First-principles data

Crystal & Symmetry & System & Method & Cleavage energy [J/m2] \\
\hline
H4SnN2F2 & C2/m & sheet, 2 layers & SevenNet-l3i5+D3(BJ) (machine-learned potential) & 0.54 \\
Mn3O8V & R-3m & atomically thin sheet, number of layers: 2 & PBE+D3(BJ) & 0.29 \\
In3GaSe4 & Pm & sheet, 2 layers & MACE-MPA-0+D3(BJ) (machine-learned potential) & 0.29 \\
TaMoSe4 & Cm & sheet, 2 layers & r²SCAN+rVV10 & 0.42 \\
Al2SeS & P63mc & sheet, 2 layers & MACE-MPA-0+D3(BJ) (machine-learned potential) & 0.18 \\
Sn2S3Se & C2/m & sheet, 2 layers & PET-MAD-S 1.6+D3(BJ) (machine-learned potential) & 0.30 \\
BiSbTe3 & C2/m & atomically thin sheet, 1-layer-thick film & PBE+D3(BJ) & 0.46 \\
BiSb3Se2Te4 & Cm & atomically thin sheet, number of layers: 2 & PET-MAD-S 1.6+D3(BJ) (machine-learned potential) & 0.35 \\
ordered SnS0.5Se1.5 & Cm & atomically thin sheet, number of layers: 3 & PBE+D3(BJ) & 0.36 \\
NbSe2 & P63/mmc & sheet, 4 layers & DFT (LDA) & 0.37 \\
BiSbSe2Te & R3m & atomically thin sheet, number of layers: 2 & MACE-MPA-0+D3(BJ) (machine-learned potential) & 0.40 \\
tungsten(IV) sulfide & P6_3/mmc & atomically thin sheet, 1-layer-thick film & SevenNet-l3i5+D3(BJ) (machine-learned potential) & 0.54 \\